Calculated properties

At the GGA-PBE level, hexagonal lutetia (+1.6% uniaxial strain along [0001], other dimensions held) shows a uniaxial tensile stress (negative in compression) of 3.012 GPa. At the GGA-PBEsol level, Cu3 Ga1 Ni3 Ta1 [Pmmm, orthorhombic] (-1.6% uniaxial strain along [100]) (remark: doubtful) shows a uniaxial tensile stress (negative in compression) of -1.062 GPa. At the GGA-PBEsol level, Ge3Si3N8 [R3] (-3.6% uniaxial strain along [0001]) shows a uniaxial tensile stress (negative in compression) of -15.99 GPa. At the GGA-PBE level, Al5 Cu2 Ni3 [P4/mmm, tetragonal] (+3% uniaxial strain along [110]) shows a uniaxial tensile stress (negative in compression) of 4.450 GPa. At the GGA-PBEsol level, cubic Laves phase ZrZn₂ (-1% uniaxial strain along [001]) (remark: doubtful) shows a uniaxial tensile stress (negative in compression) of -1.712 GPa. At the r2SCAN+rVV10 level, Bi1 Ga1 Ge2 Te5 [P3m1, trigonal] (+2% uniaxial strain along [1-100]) shows a uniaxial tensile stress (negative in compression) of 0.301 GPa. According to GGA-PBEsol, 2H-cuprous aluminate [P6₃/mmc, hexagonal] (-4.5% uniaxial strain along [0001]) (remark: doubtful) has a uniaxial tensile stress (negative in compression) of -24.98 GPa. At the GGA-PBEsol level, Hf1 O6 Si1 Zr1 [P2, monoclinic] (+4.5% uniaxial strain along [010], other dimensions held) shows a uniaxial tensile stress (negative in compression) of 5.067 GPa.